Computed values

crystal, space group, case, method, result
Ba2GdSbO6 double perovskite, -, -, PBEsol+U+SOC, largest local spin magnetic moment μ_spin 6.799 Bohr magnetons; largest orbital moment magnitude on any atom 0.008 Bohr magnetons
Cr2OSBr2, Pmmn, at 0.5 GPa, r2SCAN+rVV10, largest local spin magnetic moment μ_spin 2.750 Bohr magnetons
FeOCl, P2/c, -, BEEF-vdW, largest local spin magnetic moment μ_spin 3.721 Bohr magnetons
Cs2NaVClF5, I4mm, ferromagnetic (001) planes stacked antiferromagnetically, HSEsol, largest local spin magnetic moment μ_spin 1.863 Bohr magnetons